Simulation summary

At the r²SCAN level, GaAlB2N4 in P3m1 shows a mean density of states in a window of roughly ±0.2 eV centred on EF of 0.157 states/eV per atom.